First-principles data

Within r2SCAN+rVV10, Ca2Ga2O2Se3 (P-3m1) is found to have a computed band gap of 0.25 eV.
K2HgGeO4 (I-4) was studied in HSE06, where its computed band gap equals 2.93 eV.
CuAg2 (P4/nmm) was studied in r2SCAN, where its computed band gap equals 0.00 eV.
CaYNi2 (Amm2) was studied in r2SCAN, where its computed band gap equals 0.00 eV.